Within PBE+D3(BJ), ZrTe2 (P63/mmc) (remark: doubtful) is found to have a density of states within about 0.2 eV of the Fermi level of 0.334 states/eV per atom. V$_3$MoO$_6$ (R3) (+2.4% uniaxial deformation along [0001]) was studied in PBE (remark: doubtful), where its density of states within about 0.2 eV of the Fermi level equals 0.323 states/eV per atom, its spin polarisation near the Fermi level equals 60.26 %, its largest spin moment on one atom equals 1.296 μB, its energy relative to the unstrained cell equals 3.645 meV/atom and its uniaxial stress, positive in tension equals 5.309 GPa. L12 Pt$_3$Ga (Pm$\bar{3}$m) was studied in PBE, where its density of states within about 0.2 eV of the Fermi level equals 0.664 states/eV per atom and its mean Fermi velocity equals 3.360 10⁵ m/s. MnPtNi$_6$ (Fm$\bar{3}$m) ((111) in-plane biaxial strain of +2.4%) was studied in PBEsol, where its density of states within about 0.2 eV of the Fermi level equals 1.196 states/eV per atom, its spin polarisation near the Fermi level equals -46.92 %, its largest spin moment on one atom equals 3.504 μB, its energy relative to the unstrained cell equals 17.06 meV/atom and its mean in-plane stress, positive in tension equals 9.615 GPa.